First-principles data

crystal; case; method; remark; result
the reaction Ir(CH2CHCH2)3* → Ir(CH2CHCH2)2(CH2CHCH)* + H* on Ir(111) precovered with 3.1 CH2CHCH2 per nm²; 1.61 nm² cell; harmonic transition-state theory on rev-vdW-DF2; "this method missed its lab check on clean surfaces' barriers; the barrier may be far too high, as the path may not begin at the reactant's lowest pose; may be too fast, as any rise to the separated fragments isn't counted"; "log10 of the forward rate constant in s⁻¹ (200 °C) 8.1; log10 of the forward rate constant in s⁻¹ (300 °C) 9.0; log10 of the forward rate constant in s⁻¹ (400 °C) 9.6"
reaction Ru(PhEt)(chd)* → Ru(chd)* + PhEt* on Ru(10-11); PhEt: ethylbenzene, chd: 1,3-cyclohexadiene; harmonic transition-state theory on RPBE//rev-vdW-DF2; "an adsorbed state has a lower form, perhaps behind a barrier; the path may rise further; only an estimate, as no saddle converged"; "log10 of the forward rate constant in s⁻¹ (200 °C) 1.9; log10 of the forward rate constant in s⁻¹ (300 °C) 3.8; log10 of the forward rate constant in s⁻¹ (400 °C) 5.2"
the reaction NH3* → NH2* + H* on Mo(321) precovered with 14.4 NH per nm²; 1.11 nm² cell; harmonic transition-state theory on RPBE//rev-vdW-DF2; the search may have missed a lower arrangement of the layer; "log10 of the forward rate constant in s⁻¹ (200 °C) 7.2; log10 of the forward rate constant in s⁻¹ (300 °C) 8.0; log10 of the forward rate constant in s⁻¹ (400 °C) 8.7; log10 of the backward rate constant in s⁻¹ (300 °C, per site at unit coverages) -2.4"
formation of cyclo[CCCH₂CHCHCHCHCH]* and H* from cyclo[CCHCH₂CHCHCHCHCH]* on the Rh(100) facet; -; harmonic transition-state theory on rev-vdW-DF2; this method missed its lab check on barriers; "log10 of the forward rate constant in s⁻¹ (200 °C) 9.4; log10 of the forward rate constant in s⁻¹ (300 °C) 10.0; log10 of the forward rate constant in s⁻¹ (400 °C) 10.5; log10 of the backward rate constant in s⁻¹ (300 °C, per site at unit coverages) 7.4"
reaction NiCp(NO)* → Ni(Cp)* + NO* on Al/Ni-terminated NiAl(110) precovered with 22.4 Ni per nm²; 0.94 nm² surface supercell; harmonic transition-state theory on RPBE//rev-vdW-DF2; "the surface itself rearranges; the layer rearranges into a higher form than its reference, and a lower one may exist; an adsorbed state may be short-lived; may be too fast, as any rise to the separated fragments isn't counted"; "log10 of the forward rate constant in s⁻¹ (200 °C) 1.8; log10 of the forward rate constant in s⁻¹ (300 °C) 3.6; log10 of the forward rate constant in s⁻¹ (400 °C) 4.9"